Ti0.8Si0.2O1.71N0.19/4H-SiC stack by dielectric-dependent PBE0 (remark: a learned potential made the glass) → calculated electronic band gap of the insulating layer 4.662 eV
P-6m2 WN(10-10) on C2/m CuAl(001) by r2SCAN+rVV10 → work of separation 2.25 J m-2, shortest film–substrate distance 1.92 Å, junction contact potential 1.00 eV